Calculated properties

Rh₃SBr₇ in P3m1 | r2SCAN+rVV10 | formation energy relative to the convex hull: 25 meV/atom | cohesive energy: 3.36 eV/atom | D_calc: 5.64 g cm⁻³